First-principles data

formula & space group & case & theory & result \\
\hline
WTa2Nb4 & C2/m & - & PET-MAD-S 1.6 (machine-learned potential) & average volume per atom 17.8 Å³ per atom \\
Ag$_4$Au$_3$ (0 1 0) & Immm & 6.1 Å film & PBEsol & work function φ 4.76 eV \\
CoAl6Si2 & P-62m & Ge substituting for Si, 16.7% Ge & HSE06 & density of states within about 0.4 eV of the Fermi energy 0.196 states/eV per atom \\
Al$_3$CoNiRh (1 1 0) & P4mm & 4.1 Å film & PBEsol & mean nearest-neighbour distance 2.453 Å; film thickness measured between the outermost atomic centers 2.237 Å; min. internuclear distance 2.428 Å \\